According to r²SCAN+rVV10, V2PaRb3Te6 (space group C2/m) has a local magnetic moment on Pa of 0.49 μB and a local magnetic moment on V of 2.57 μB.